According to TM, HgTa<sub>2</sub>O<sub>6</sub> in P4<sub>2</sub>/mnm ((001) in-plane biaxial strain of +1.5%) has a mean atomic volume of 13.1 Å3/atom.
According to DFT-PBEsol, Ba<sub>2</sub>CoPtN in P4/mmm (lattice parameters set to Ca<sub>2</sub>CoPtN values) (remark: doubtful) has a net magnetization of 0.00 μB per atom.
At the DFT (LDA) level, MgNbFe2 in Fm-3m shows a mean atomic volume of 12.9 Å3/atom.
According to DFT (LDA), Cu2In2O2SSe in P4mm has an enthalpy of formation of -0.81 eV atom⁻¹.